Relaxed structures from a DFT study of Fe on Si's site at the Si core of the basal 30° Shockley partial in SiC (P63mc)

They can include metastable forms and reference structures, such as a clean host or a free molecule. Learned potentials proposed many of the starting structures, and made any amorphous part.

The defect in the perfect supercell (C448FeSi447, net moment 4 μB), relaxed in r2SCAN:
896
Lattice="18.6574 -20.1532 -1.5388 18.6574 20.1532 1.5388 0 0 12.3107" pbc="T T T"
Si 17.753 -17.644 -0.007
C 17.765 -15.741 -0.006
Si 15.988 -15.116 -0.003
Si 21.322 -15.119 -0.005
C 15.991 -13.227 -0.002
C 21.322 -13.229 -0.004
Si 14.214 -12.596 -0.001
Si 19.545 -12.598 -0.004
Si 24.877 -12.597 -0.002
C 14.215 -10.701 -0.001
C 19.546 -10.703 -0.002
C 24.877 -10.702 -0.001
Si 10.661 -10.078 0
Si 15.992 -10.078 -0.001
Si 21.323 -10.079 -0.002
Si 26.654 -10.078 0
C 10.662 -8.189 0
C 15.992 -8.189 -0.001
C 21.323 -8.19 -0.001
C 26.653 -8.19 0.001
Si 7.109 -7.56 0
Si 12.439 -7.558 0
Si 17.769 -7.558 -0.001
Si 23.1 -7.559 0
Si 28.43 -7.558 0.002
C 7.111 -5.665 0
C 12.44 -5.663 0
C 17.77 -5.664 0
C 23.1 -5.664 0
C 28.43 -5.663 0.003
Si 5.335 -5.042 0.001
Si 10.663 -5.04 0
Si 15.993 -5.04 -0.001
Si 21.323 -5.04 0
Si 26.653 -5.04 0.002
Si 31.984 -5.038 0.004
C 5.337 -3.154 0
C 10.664 -3.151 -0.001
C 15.993 -3.151 0
C 21.323 -3.151 0
C 26.653 -3.151 0.002
C 31.984 -3.149 0.005
Si 3.561 -2.526 0.001
Si 8.888 -2.521 -0.001
Si 14.217 -2.52 0
Si 19.546 -2.52 0
Si 24.876 -2.52 0.001
Si 30.206 -2.519 0.004
C 3.566 -0.631 -0.005
C 8.889 -0.626 -0.002
C 14.217 -0.625 -0.001
C 19.546 -0.625 0
C 24.875 -0.626 0.001
C 30.202 -0.624 0.003
C 35.446 -0.634 0.03
Si 10.665 -0.002 -0.001
Si 15.993 -0.001 0
Si 21.322 -0.002 0
Si 26.651 -0.001 0.002
Si 31.978 0 0.006
C 18.653 -18.274 1.527
Si 20.431 -17.641 1.528
C 15.1 -15.738 1.538
C 20.433 -15.745 1.532
Si 18.656 -15.119 1.533
C 13.325 -13.227 1.538
C 18.657 -13.229 1.534
C 23.988 -13.229 1.536
Si 16.88 -12.597 1.536
Si 22.211 -12.598 1.535
C 11.55 -10.701 1.539
C 16.881 -10.702 1.537
C 22.211 -10.703 1.537
Si 13.327 -10.078 1.538
Si 18.657 -10.078 1.536
Si 23.988 -10.079 1.537
C 7.997 -8.19 1.539
C 13.327 -8.189 1.538
C 18.658 -8.19 1.538
C 23.988 -8.19 1.538
C 29.319 -8.189 1.54
Si 9.774 -7.559 1.539
Si 15.104 -7.558 1.538
Si 20.434 -7.559 1.538
Si 25.765 -7.559 1.539
C 9.775 -5.664 1.539
C 15.105 -5.664 1.538
C 20.435 -5.664 1.539
C 25.765 -5.664 1.54
C 31.095 -5.663 1.543
Si 7.999 -5.041 1.539
Si 13.328 -5.04 1.538
Si 18.658 -5.04 1.538
Si 23.988 -5.04 1.54
Si 29.318 -5.04 1.542
C 8 -3.152 1.538
C 13.329 -3.151 1.538
C 18.658 -3.151 1.539
C 23.988 -3.151 1.54
C 29.318 -3.151 1.542
Si 6.224 -2.522 1.539
Si 11.552 -2.52 1.538
Si 16.881 -2.52 1.539
Si 22.211 -2.52 1.539
Si 27.541 -2.52 1.541
Si 32.868 -2.519 1.548
C 6.225 -0.627 1.537
C 11.552 -0.625 1.538
C 16.881 -0.625 1.539
C 22.21 -0.626 1.539
C 27.539 -0.625 1.541
Si 2.67 -0.013 1.53
Si 8.001 -0.002 1.537
Si 13.329 -0.001 1.538
Si 18.658 -0.001 1.539
Si 23.987 -0.002 1.54
Si 29.315 -0.001 1.542
C 2.661 1.879 1.527
C 7.998 1.887 1.536
C 13.328 1.887 1.538
C 18.657 1.887 1.539
C 23.987 1.887 1.54
C 29.315 1.888 1.541
C 34.635 1.889 1.541
Si 4.441 2.514 1.533
Si 9.775 2.518 1.537
Si 15.104 2.518 1.539
Si 20.434 2.518 1.539
Si 25.763 2.518 1.54
Si 31.092 2.519 1.541
C 4.441 4.41 1.535
C 9.774 4.413 1.538
C 15.104 4.413 1.539
C 20.434 4.413 1.54
C 25.764 4.413 1.539
C 31.093 4.414 1.539
Si 7.997 5.037 1.537
Si 13.327 5.037 1.539
Si 18.657 5.037 1.539
Si 23.987 5.037 1.54
Si 29.317 5.037 1.539
C 7.996 6.925 1.537
C 13.327 6.926 1.539
C 18.657 6.925 1.54
C 23.988 6.925 1.539
C 29.317 6.926 1.539
Si 11.55 7.557 1.539
Si 16.881 7.556 1.54
Si 22.211 7.556 1.54
Si 27.541 7.557 1.539
C 11.55 9.451 1.539
C 16.881 9.451 1.541
C 22.211 9.451 1.54
C 27.542 9.451 1.539
Si 13.327 10.075 1.54
Si 18.657 10.074 1.54
Si 23.989 10.074 1.539
C 13.327 11.964 1.541
C 18.658 11.963 1.541
C 23.99 11.962 1.539
Si 15.104 12.595 1.542
Si 20.435 12.593 1.54
C 15.103 14.49 1.544
C 20.436 14.487 1.54
Si 18.658 15.111 1.542
C 18.659 17.005 1.546
C 0.928 -0.687 1.604
C 32.849 -0.624 1.556
Si 34.623 0.001 1.559
Si 16.876 17.636 1.559
Si 17.766 -17.637 3.069
C 17.767 -15.742 3.071
Si 15.99 -15.116 3.075
Si 21.322 -15.119 3.072
C 15.992 -13.227 3.075
C 21.322 -13.229 3.073
Si 14.214 -12.596 3.077
Si 19.546 -12.597 3.073
Si 24.877 -12.597 3.075
C 14.215 -10.701 3.077
C 19.546 -10.702 3.075
C 24.877 -10.702 3.076
Si 10.661 -10.078 3.078
Si 15.992 -10.078 3.076
Si 21.323 -10.079 3.075
Si 26.654 -10.078 3.077
C 10.662 -8.189 3.077
C 15.993 -8.189 3.076
C 21.323 -8.19 3.077
C 26.653 -8.19 3.078
Si 7.109 -7.559 3.078
Si 12.439 -7.558 3.077
Si 17.769 -7.558 3.076
Si 23.1 -7.559 3.077
Si 28.43 -7.558 3.079
C 7.11 -5.665 3.078
C 12.44 -5.664 3.077
C 17.77 -5.664 3.077
C 23.1 -5.664 3.078
C 28.43 -5.664 3.081
Si 5.333 -5.042 3.078
Si 10.663 -5.04 3.077
Si 15.993 -5.04 3.077
Si 21.323 -5.04 3.078
Si 26.653 -5.04 3.079
Si 31.983 -5.04 3.083
C 5.335 -3.153 3.078
C 10.664 -3.151 3.077
C 15.993 -3.151 3.077
C 21.323 -3.151 3.078
C 26.652 -3.151 3.08
C 31.981 -3.152 3.085
Si 3.558 -2.523 3.077
Si 8.888 -2.521 3.077
Si 14.217 -2.52 3.077
Si 19.546 -2.52 3.078
Si 24.876 -2.52 3.079
Si 30.204 -2.52 3.083
C 3.564 -0.628 3.077
C 8.888 -0.626 3.076
C 14.217 -0.625 3.077
C 19.546 -0.625 3.078
C 24.875 -0.626 3.079
C 30.197 -0.625 3.085
C 35.528 -0.631 3.086
Si 5.337 -0.003 3.075
Si 10.664 -0.002 3.077
Si 15.993 -0.001 3.077
Si 21.322 -0.002 3.078
Si 26.651 -0.002 3.08
Si 31.97 0 3.089
C 5.331 1.886 3.072
C 10.663 1.887 3.076
C 15.993 1.887 3.078
C 21.322 1.887 3.078
C 26.651 1.887 3.079
C 31.977 1.889 3.082
Si 7.108 2.518 3.074
Si 12.44 2.518 3.077
Si 17.769 2.518 3.078
Si 23.099 2.518 3.079
Si 28.427 2.519 3.079
Si 33.753 2.521 3.08
C 7.108 4.412 3.075
C 12.439 4.413 3.077
C 17.769 4.413 3.078
C 23.099 4.413 3.078
C 28.428 4.413 3.078
Si 5.33 5.035 3.074
Si 10.662 5.037 3.077
Si 15.992 5.037 3.078
Si 21.322 5.037 3.078
Si 26.652 5.037 3.078
Si 31.981 5.038 3.077
C 10.662 6.926 3.077
C 15.992 6.926 3.079
C 21.322 6.925 3.079
C 26.653 6.926 3.078
Si 8.885 7.556 3.076
Si 14.215 7.557 3.078
Si 19.546 7.556 3.079
Si 24.876 7.556 3.078
Si 30.206 7.557 3.078
C 8.885 9.451 3.077
C 14.215 9.451 3.079
C 19.546 9.451 3.079
C 24.877 9.451 3.078
Si 10.662 10.075 3.078
Si 15.992 10.075 3.08
Si 21.323 10.074 3.079
Si 26.654 10.075 3.078
C 15.992 11.963 3.081
C 21.324 11.962 3.079
Si 12.438 12.595 3.08
Si 17.769 12.593 3.08
Si 23.102 12.591 3.079
C 17.769 14.487 3.081
C 23.104 14.484 3.078
Si 15.991 15.11 3.085
Si 21.328 15.105 3.079
C 15.988 16.996 3.09
C 21.333 16.988 3.078
Si 19.556 17.612 3.097
C 18.656 -18.265 4.609
Si 20.434 -17.636 4.609
C 15.101 -15.739 4.614
C 20.434 -15.741 4.611
Si 18.657 -15.116 4.609
C 13.326 -13.226 4.616
C 18.657 -13.227 4.612
C 23.988 -13.228 4.613
Si 16.88 -12.595 4.614
Si 22.211 -12.597 4.612
C 11.55 -10.701 4.616
C 16.881 -10.701 4.615
C 22.211 -10.702 4.614
Si 13.327 -10.077 4.616
Si 18.658 -10.077 4.614
Si 23.988 -10.079 4.615
C 7.997 -8.19 4.617
C 13.327 -8.189 4.616
C 18.658 -8.189 4.615
C 23.988 -8.19 4.616
C 29.319 -8.189 4.618
Si 9.774 -7.558 4.616
Si 15.104 -7.558 4.615
Si 20.435 -7.558 4.615
Si 25.765 -7.559 4.617
C 9.775 -5.664 4.616
C 15.105 -5.663 4.616
C 20.435 -5.664 4.616
C 25.765 -5.664 4.618
C 31.095 -5.664 4.621
Si 7.998 -5.04 4.616
Si 13.328 -5.04 4.616
Si 18.658 -5.04 4.616
Si 23.988 -5.04 4.617
Si 29.318 -5.04 4.62
C 7.999 -3.152 4.616
C 13.329 -3.151 4.616
C 18.658 -3.151 4.616
C 23.988 -3.151 4.618
C 29.317 -3.151 4.621
Si 6.222 -2.521 4.616
Si 11.552 -2.52 4.616
Si 16.881 -2.52 4.616
Si 22.211 -2.52 4.617
Si 27.54 -2.52 4.62
Si 32.87 -2.52 4.623
C 0.886 -0.628 4.623
C 6.224 -0.626 4.615
C 11.553 -0.625 4.615
C 16.881 -0.625 4.616
C 22.21 -0.626 4.617
C 27.537 -0.625 4.62
C 32.867 -0.625 4.623
Si 2.665 -0.005 4.611
Si 8 -0.002 4.615
Si 13.329 -0.001 4.616
Si 18.658 -0.001 4.617
Si 23.986 -0.002 4.618
Si 29.312 -0.001 4.622
Si 34.644 -0.003 4.624
C 2.663 1.885 4.608
C 7.998 1.887 4.614
C 13.328 1.887 4.616
C 18.657 1.887 4.617
C 23.986 1.887 4.617
C 29.315 1.888 4.619
C 34.646 1.887 4.616
Si 4.442 2.516 4.611
Si 9.775 2.518 4.615
Si 15.105 2.518 4.616
Si 20.434 2.518 4.617
Si 25.763 2.518 4.618
Si 31.091 2.52 4.619
C 4.442 4.411 4.612
C 9.774 4.413 4.615
C 15.104 4.413 4.617
C 20.434 4.413 4.617
C 25.764 4.413 4.617
C 31.093 4.414 4.617
Si 7.997 5.037 4.614
Si 13.327 5.037 4.616
Si 18.657 5.037 4.617
Si 23.987 5.037 4.617
Si 29.316 5.038 4.617
C 7.996 6.925 4.615
C 13.327 6.926 4.617
C 18.657 6.925 4.617
C 23.987 6.925 4.617
C 29.317 6.926 4.617
Si 11.55 7.557 4.616
Si 16.881 7.556 4.617
Si 22.211 7.556 4.617
Si 27.541 7.557 4.617
C 11.55 9.451 4.617
C 16.88 9.451 4.618
C 22.211 9.451 4.618
C 27.542 9.451 4.617
Si 13.326 10.075 4.618
Si 18.657 10.074 4.618
Si 23.988 10.074 4.618
C 13.326 11.963 4.619
C 18.657 11.963 4.619
C 23.989 11.962 4.618
Si 15.103 12.594 4.62
Si 20.435 12.592 4.619
C 15.102 14.488 4.623
C 20.435 14.486 4.619
Si 18.656 15.105 4.623
C 18.653 16.988 4.627
Si 16.878 17.627 4.625
Si 18.648 20.141 4.614
Si 17.767 -17.629 6.145
C 17.767 -15.736 6.147
Si 21.323 -15.116 6.15
Si 15.989 -15.113 6.151
C 15.991 -13.225 6.153
C 21.323 -13.227 6.151
Si 14.214 -12.595 6.154
Si 19.546 -12.594 6.15
Si 24.877 -12.597 6.153
C 14.215 -10.701 6.154
C 19.546 -10.7 6.152
C 24.877 -10.702 6.154
Si 10.661 -10.078 6.155
Si 15.992 -10.077 6.154
Si 21.323 -10.078 6.153
Si 26.654 -10.078 6.155
C 10.662 -8.189 6.155
C 15.993 -8.189 6.154
C 21.323 -8.189 6.154
C 26.653 -8.19 6.156
Si 7.108 -7.559 6.156
Si 12.439 -7.558 6.155
Si 17.769 -7.558 6.154
Si 23.1 -7.559 6.155
Si 28.43 -7.558 6.157
C 7.109 -5.664 6.155
C 12.44 -5.663 6.155
C 17.77 -5.663 6.155
C 23.1 -5.664 6.156
C 28.43 -5.664 6.159
Si 5.332 -5.04 6.155
Si 10.663 -5.04 6.155
Si 15.993 -5.04 6.155
Si 21.323 -5.04 6.155
Si 26.653 -5.04 6.157
Si 31.984 -5.039 6.161
C 5.333 -3.151 6.155
C 10.664 -3.151 6.155
C 15.993 -3.151 6.155
C 21.323 -3.151 6.156
C 26.652 -3.152 6.158
C 31.983 -3.151 6.162
Si 3.556 -2.52 6.155
Si 8.888 -2.52 6.154
Si 14.217 -2.52 6.155
Si 19.546 -2.52 6.155
Si 24.875 -2.52 6.157
Si 30.206 -2.52 6.16
C 3.556 -0.626 6.151
C 8.89 -0.626 6.152
C 14.217 -0.625 6.155
C 19.546 -0.625 6.155
C 24.874 -0.626 6.157
C 30.204 -0.625 6.16
C 35.536 -0.624 6.162
Si -0.003 0.001 6.156
Si 5.334 -0.002 6.151
Si 10.665 -0.001 6.154
Si 15.993 -0.001 6.155
Si 21.322 -0.002 6.156
Si 26.65 -0.001 6.158
Si 31.981 -0.001 6.161
C 5.332 1.887 6.15
C 10.664 1.887 6.153
C 15.993 1.887 6.155
C 21.322 1.887 6.156
C 26.65 1.887 6.157
C 31.981 1.889 6.157
Si 7.109 2.518 6.152
Si 12.44 2.519 6.154
Si 17.769 2.518 6.156
Si 23.099 2.518 6.156
Si 28.427 2.519 6.157
Si 33.758 2.52 6.154
C 7.108 4.413 6.153
C 12.439 4.413 6.155
C 17.769 4.413 6.156
C 23.099 4.413 6.156
C 28.428 4.414 6.156
Si 5.331 5.036 6.152
Si 10.662 5.037 6.154
Si 15.992 5.037 6.156
Si 21.322 5.037 6.156
Si 26.651 5.037 6.156
Si 31.982 5.038 6.154
C 10.662 6.926 6.155
C 15.992 6.926 6.156
C 21.322 6.925 6.156
C 26.652 6.926 6.156
Si 8.885 7.557 6.154
Si 14.215 7.557 6.156
Si 19.546 7.556 6.157
Si 24.876 7.556 6.156
Si 30.206 7.557 6.155
C 8.885 9.451 6.155
C 14.215 9.451 6.157
C 19.546 9.451 6.157
C 24.877 9.451 6.156
Si 10.661 10.075 6.156
Si 15.992 10.074 6.157
Si 21.323 10.074 6.157
Si 26.653 10.075 6.156
C 15.992 11.963 6.159
C 21.324 11.963 6.157
Si 12.438 12.595 6.158
Si 17.768 12.592 6.16
Si 23.101 12.594 6.156
C 17.768 14.485 6.162
C 23.101 14.489 6.156
Si 15.991 15.112 6.162
Si 21.324 15.112 6.156
C 15.99 17 6.165
C 21.324 17.001 6.156
Si 19.546 17.63 6.159
Si 18.659 -20.138 7.695
C 18.656 -18.254 7.682
Si 20.436 -17.631 7.685
C 15.098 -15.735 7.689
C 20.433 -15.737 7.688
Si 18.656 -15.109 7.684
C 13.325 -13.225 7.693
C 18.658 -13.222 7.688
C 23.989 -13.227 7.691
Si 16.879 -12.594 7.691
Si 22.211 -12.597 7.69
C 11.549 -10.701 7.694
C 16.88 -10.7 7.692
C 22.211 -10.702 7.692
Si 13.326 -10.077 7.693
Si 18.658 -10.077 7.692
Si 23.988 -10.078 7.693
C 7.997 -8.19 7.694
C 13.327 -8.189 7.693
C 18.658 -8.189 7.693
C 23.988 -8.19 7.694
C 29.319 -8.189 7.696
Si 9.774 -7.558 7.694
Si 15.104 -7.558 7.693
Si 20.435 -7.558 7.693
Si 25.765 -7.559 7.695
C 9.775 -5.664 7.694
C 15.105 -5.663 7.693
C 20.435 -5.664 7.694
C 25.765 -5.664 7.696
C 31.095 -5.663 7.699
Si 7.998 -5.04 7.694
Si 13.328 -5.04 7.694
Si 18.658 -5.04 7.694
Si 23.988 -5.04 7.695
Si 29.318 -5.04 7.697
C 8 -3.152 7.693
C 13.329 -3.151 7.694
C 18.658 -3.151 7.694
C 23.987 -3.151 7.695
C 29.318 -3.151 7.698
Si 6.224 -2.521 7.692
Si 11.552 -2.52 7.693
Si 16.881 -2.52 7.694
Si 22.211 -2.52 7.695
Si 27.541 -2.52 7.697
Si 32.873 -2.518 7.701
C 0.891 -0.622 7.692
C 6.229 -0.626 7.687
C 11.553 -0.625 7.693
C 16.881 -0.625 7.694
C 22.21 -0.626 7.695
C 27.539 -0.625 7.696
C 32.871 -0.623 7.699
Si 2.671 -0.001 7.691
Si 8.003 -0.002 7.69
Si 13.329 -0.001 7.693
Si 18.658 -0.001 7.694
Si 23.986 -0.002 7.696
Si 29.315 -0.001 7.697
Si 34.649 0.002 7.7
C 2.667 1.888 7.687
C 8 1.887 7.691
C 13.328 1.887 7.693
C 18.657 1.887 7.694
C 23.986 1.887 7.695
C 29.315 1.888 7.695
C 34.647 1.891 7.693
Si 4.445 2.518 7.689
Si 9.775 2.519 7.692
Si 15.105 2.519 7.694
Si 20.434 2.518 7.695
Si 25.763 2.519 7.696
Si 31.091 2.52 7.694
C 4.443 4.413 7.69
C 9.774 4.413 7.693
C 15.104 4.413 7.694
C 20.434 4.413 7.695
C 25.764 4.413 7.695
C 31.092 4.415 7.693
Si 7.997 5.037 7.692
Si 13.327 5.037 7.694
Si 18.657 5.037 7.695
Si 23.987 5.037 7.695
Si 29.316 5.038 7.694
C 7.997 6.926 7.692
C 13.327 6.926 7.695
C 18.657 6.926 7.695
C 23.987 6.925 7.695
C 29.317 6.926 7.694
Si 11.55 7.557 7.694
Si 16.881 7.557 7.695
Si 22.211 7.556 7.695
Si 27.541 7.557 7.694
C 11.55 9.451 7.695
C 16.881 9.451 7.696
C 22.211 9.451 7.696
C 27.542 9.451 7.694
Si 13.327 10.075 7.696
Si 18.658 10.075 7.696
Si 23.988 10.075 7.695
C 13.327 11.964 7.697
C 18.658 11.963 7.698
C 23.989 11.963 7.695
Si 15.104 12.595 7.698
Si 20.435 12.595 7.696
C 15.103 14.49 7.701
C 20.435 14.49 7.696
Si 18.658 15.113 7.699
C 18.658 17.002 7.701
Si 16.881 17.634 7.702
Si 17.755 -17.614 9.207
C 17.76 -15.722 9.216
Si 15.985 -15.108 9.227
Si 21.324 -15.116 9.227
C 15.988 -13.222 9.23
C 21.323 -13.227 9.229
Si 14.212 -12.593 9.232
Si 19.545 -12.596 9.229
Si 24.877 -12.597 9.231
C 14.214 -10.7 9.232
C 19.546 -10.702 9.231
C 24.877 -10.702 9.232
Si 10.661 -10.078 9.233
Si 15.992 -10.077 9.232
Si 21.323 -10.078 9.231
Si 26.654 -10.078 9.233
C 10.662 -8.189 9.233
C 15.992 -8.189 9.232
C 21.323 -8.19 9.232
C 26.653 -8.19 9.234
Si 7.109 -7.559 9.233
Si 12.439 -7.558 9.232
Si 17.769 -7.558 9.232
Si 23.1 -7.559 9.233
Si 28.43 -7.558 9.235
C 7.11 -5.665 9.233
C 12.44 -5.663 9.232
C 17.77 -5.664 9.232
C 23.1 -5.664 9.234
C 28.43 -5.664 9.236
Si 5.334 -5.041 9.233
Si 10.663 -5.04 9.232
Si 15.993 -5.04 9.232
Si 21.323 -5.04 9.233
Si 26.653 -5.04 9.235
Si 31.984 -5.038 9.238
C 5.336 -3.153 9.232
C 10.664 -3.151 9.232
C 15.993 -3.151 9.233
C 21.323 -3.151 9.233
C 26.652 -3.151 9.235
C 31.984 -3.149 9.239
Si 3.561 -2.519 9.232
Si 8.888 -2.52 9.232
Si 14.217 -2.52 9.232
Si 19.546 -2.52 9.233
Si 24.876 -2.52 9.234
Si 30.206 -2.519 9.237
C 3.578 -0.625 9.22
C 8.889 -0.625 9.23
C 14.217 -0.625 9.232
C 19.546 -0.625 9.233
C 24.875 -0.626 9.234
C 30.203 -0.624 9.235
C 35.541 -0.618 9.243
Si 5.346 -0.001 9.225
Si 10.665 -0.001 9.232
Si 15.993 -0.001 9.233
Si 21.322 -0.002 9.234
Si 26.651 -0.001 9.235
Si 31.979 0.002 9.234
C 5.337 1.888 9.227
C 10.663 1.887 9.231
C 15.993 1.887 9.233
C 21.322 1.887 9.234
C 26.651 1.887 9.234
C 31.979 1.89 9.232
Si 7.112 2.519 9.229
Si 12.44 2.519 9.232
Si 17.769 2.518 9.233
Si 23.099 2.518 9.234
Si 28.427 2.519 9.234
Si 33.753 2.524 9.229
C 7.11 4.414 9.23
C 12.439 4.413 9.233
C 17.769 4.413 9.234
C 23.099 4.413 9.234
C 28.428 4.414 9.233
Si 5.333 5.038 9.229
Si 10.662 5.037 9.232
Si 15.992 5.037 9.233
Si 21.322 5.037 9.234
Si 26.652 5.037 9.234
Si 31.98 5.039 9.231
C 10.662 6.926 9.233
C 15.992 6.926 9.234
C 21.322 6.925 9.234
C 26.652 6.926 9.233
Si 8.885 7.557 9.232
Si 14.215 7.557 9.234
Si 19.546 7.556 9.234
Si 24.876 7.556 9.233
Si 30.205 7.558 9.232
C 8.885 9.451 9.233
C 14.216 9.452 9.235
C 19.546 9.451 9.235
C 24.877 9.451 9.234
Si 10.662 10.075 9.234
Si 15.992 10.076 9.235
Si 21.323 10.075 9.234
Si 26.654 10.075 9.233
C 15.993 11.965 9.237
C 21.323 11.964 9.235
Si 12.438 12.595 9.236
Si 17.77 12.596 9.237
Si 23.1 12.595 9.234
C 17.77 14.492 9.239
C 23.101 14.49 9.234
Si 15.993 15.116 9.239
Si 21.324 15.114 9.235
C 15.994 17.005 9.242
C 21.325 17.004 9.235
Si 19.548 17.637 9.238
C 18.639 -18.191 10.731
C 0.959 -0.63 10.711
Si 20.439 -17.642 10.754
C 15.101 -15.737 10.768
C 20.435 -15.74 10.765
Si 18.654 -15.12 10.763
C 13.325 -13.226 10.771
C 18.656 -13.229 10.768
C 23.988 -13.228 10.77
Si 16.88 -12.596 10.769
Si 22.211 -12.597 10.769
C 11.549 -10.701 10.772
C 16.88 -10.701 10.77
C 22.211 -10.703 10.77
Si 13.326 -10.077 10.771
Si 18.657 -10.078 10.77
Si 23.988 -10.079 10.771
C 7.997 -8.19 10.772
C 13.327 -8.189 10.771
C 18.658 -8.19 10.771
C 23.988 -8.19 10.772
C 29.319 -8.189 10.773
Si 9.774 -7.558 10.772
Si 15.104 -7.558 10.771
Si 20.434 -7.559 10.771
Si 25.765 -7.559 10.773
C 9.775 -5.664 10.771
C 15.105 -5.663 10.771
C 20.435 -5.664 10.772
C 25.765 -5.664 10.773
C 31.095 -5.663 10.776
Si 7.999 -5.041 10.771
Si 13.328 -5.04 10.771
Si 18.658 -5.04 10.771
Si 23.988 -5.04 10.773
Si 29.318 -5.039 10.775
C 8 -3.152 10.771
C 13.329 -3.151 10.771
C 18.658 -3.151 10.772
C 23.988 -3.151 10.773
C 29.318 -3.151 10.775
Si 6.224 -2.521 10.771
Si 11.552 -2.52 10.771
Si 16.881 -2.52 10.772
Si 22.211 -2.52 10.772
Si 27.541 -2.52 10.774
Si 32.873 -2.515 10.778
C 6.227 -0.626 10.768
C 11.552 -0.625 10.771
C 16.881 -0.625 10.772
C 22.21 -0.626 10.772
C 27.539 -0.625 10.774
C 32.864 -0.621 10.773
Si 2.697 0.003 10.76
Si 8.002 -0.002 10.77
Si 13.329 -0.001 10.771
Si 18.658 -0.001 10.772
Si 23.987 -0.002 10.773
Si 29.315 -0.001 10.774
Si 34.645 0.013 10.777
C 2.676 1.89 10.759
C 7.999 1.887 10.769
C 13.328 1.887 10.771
C 18.657 1.887 10.772
C 23.987 1.887 10.773
C 29.316 1.888 10.773
C 34.64 1.898 10.766
Si 4.45 2.521 10.765
Si 9.775 2.519 10.77
Si 15.104 2.518 10.772
Si 20.434 2.518 10.773
Si 25.763 2.518 10.773
Si 31.092 2.52 10.772
C 4.445 4.415 10.767
C 9.774 4.413 10.771
C 15.104 4.413 10.772
C 20.434 4.413 10.773
C 25.764 4.413 10.773
C 31.093 4.414 10.771
Si 7.997 5.037 10.77
Si 13.327 5.037 10.772
Si 18.657 5.037 10.773
Si 23.987 5.037 10.773
Si 29.317 5.038 10.772
C 7.997 6.926 10.771
C 13.327 6.926 10.772
C 18.657 6.925 10.773
C 23.987 6.925 10.772
C 29.317 6.926 10.772
Si 11.55 7.557 10.772
Si 16.881 7.557 10.773
Si 22.211 7.556 10.773
Si 27.541 7.557 10.772
C 11.55 9.452 10.772
C 16.881 9.452 10.774
C 22.212 9.451 10.773
C 27.542 9.451 10.772
Si 13.327 10.076 10.773
Si 18.658 10.075 10.774
Si 23.988 10.075 10.772
C 13.327 11.965 10.774
C 18.658 11.964 10.775
C 23.989 11.963 10.772
Si 15.104 12.596 10.776
Si 20.435 12.595 10.774
C 15.104 14.492 10.778
C 20.436 14.49 10.774
Si 18.66 15.116 10.777
C 18.661 17.008 10.78
Si 16.883 17.64 10.782
Si 5.34 -0.004 12.308
C 5.333 1.886 12.306
C 10.663 1.887 12.309
C 15.993 1.887 12.311
C 21.322 1.887 12.311
C 26.651 1.887 12.312
C 31.979 1.889 12.312
Si 7.11 2.518 12.308
Si 12.44 2.518 12.31
Si 17.769 2.518 12.311
Si 23.099 2.518 12.312
Si 28.428 2.519 12.312
Si 33.754 2.522 12.309
C 7.109 4.413 12.308
C 12.439 4.413 12.31
C 17.769 4.413 12.311
C 23.099 4.413 12.311
C 28.429 4.413 12.311
Si 5.332 5.036 12.308
Si 10.662 5.037 12.31
Si 15.992 5.037 12.311
Si 21.322 5.037 12.311
Si 26.652 5.037 12.311
Si 31.981 5.039 12.31
C 10.662 6.926 12.31
C 15.992 6.926 12.311
C 21.323 6.925 12.311
C 26.653 6.926 12.311
Si 8.885 7.557 12.31
Si 14.215 7.557 12.311
Si 19.546 7.556 12.312
Si 24.876 7.556 12.311
Si 30.206 7.557 12.31
C 8.885 9.451 12.31
C 14.215 9.452 12.312
C 19.546 9.451 12.312
C 24.877 9.451 12.311
Si 10.662 10.075 12.311
Si 15.992 10.075 12.313
Si 21.323 10.074 12.312
Si 26.654 10.075 12.311
C 15.992 11.964 12.314
C 21.324 11.963 12.312
Si 12.438 12.596 12.313
Si 17.769 12.595 12.313
Si 23.101 12.593 12.312
C 17.769 14.49 12.314
C 23.103 14.487 12.311
Si 15.993 15.116 12.317
Si 21.327 15.11 12.313
C 15.994 17.007 12.319
C 21.333 16.997 12.313
Si 19.561 17.634 12.32
Fe 18.655 20.146 13.847
